First-principles data

formula	space group	theory	remark	ΔEf [eV/atom]
Pd8Pb2Bi	C2/m	r2SCAN+SOC	doubtful: it includes the strain energy of another functional's geometry	-0.21
ZrNb3Pt8	Immm	LAK	doubtful: it includes the strain energy of another functional's geometry	-0.84
Ag2HgSnSTe3	Cc	GGA-PBEsol	-	-0.12
La4Au3Ag	Pmm2	r²SCAN	-	-0.74
SrAg3	R-3m	DFT-LDA	-	-0.14
Ag2Sn3PbAs6	P1	r²SCAN	-	-0.01
NiPbTeO6	P312	GGA-PBEsol	-	-1.06
RuNi2Al3	P4/mmm	r²SCAN	-	-0.71